Simulation summary

crystal  symmetry  method  result
ordered EuCo$_2$Ge$_{0.5}$Si$_{1.5}$  P4mm  DFT-r2SCAN  shortest Co–Si bond length 2.25 angstrom; shortest Co–Ge bond length 2.32 angstrom; shortest Eu–Si bond length 3.08 angstrom; shortest Eu–Ge bond length 3.09 angstrom
α-K$_3$NiO$_2$  -  DFT-r2SCAN  shortest Ni–O bond length 1.75 angstrom; shortest K–O bond length 2.55 angstrom
Sr5Ca2Mg  Pbam  DFT-r2SCAN  shortest Sr–Mg bond length 3.69 angstrom; shortest Sr–Ca bond length 3.94 angstrom
C10H12CdN2O8S2  P21/c  r2SCAN+rVV10  shortest H–O bond length 0.98 angstrom; shortest H–C bond length 1.08 angstrom; shortest N–C bond length 1.34 angstrom; closest C–C contact distance 1.39 angstrom; shortest O–S bond length 1.46 angstrom; shortest Cd–O bond length 2.29 angstrom
Rb2AgHgCl6  P21/c  r2SCAN+rVV10  shortest Hg–Cl bond length 2.41 angstrom; shortest Ag–Cl bond length 2.46 angstrom; shortest Rb–Cl bond length 3.30 angstrom
MgMn$_4$Ta$_4$Nb$_4$O$_{24}$  P2  r2SCAN+U  shortest Nb–O bond length 1.80 angstrom; shortest Ta–O bond length 1.82 angstrom; shortest Mg–O bond length 2.02 angstrom; shortest Mn–O bond length 2.13 angstrom
V4WRh  C2/m  DFT-r2SCAN  closest V–V contact distance 2.57 angstrom; shortest V–W bond length 2.61 angstrom; shortest V–Rh bond length 2.62 angstrom
LaPd$_2$Bi  P6$_3$/mmc  DFT-r2SCAN  shortest Pd–Bi bond length 2.87 angstrom; shortest La–Pd bond length 3.12 angstrom
Fr$_2$VBr$_6$  I4/mmm  r2SCAN+U+rVV10  shortest V–Br bond length 2.49 angstrom; shortest Fr–Br bond length 3.77 angstrom
AgTe$_2$S$_4$  C2/m  r2SCAN+rVV10  shortest Ag–S bond length 2.38 angstrom; shortest Te–S bond length 2.64 angstrom
Ra3AmTa2O9  P-3m1  DFT-r2SCAN  shortest Ta–O bond length 1.93 angstrom; shortest Am–O bond length 2.38 angstrom; shortest Ra–O bond length 2.98 angstrom
Tl$_2$TcCl$_2$F$_4$  C2/m  DFT-r2SCAN  shortest Tc–F bond length 1.94 angstrom; shortest Tc–Cl bond length 2.37 angstrom; shortest Tl–F bond length 2.86 angstrom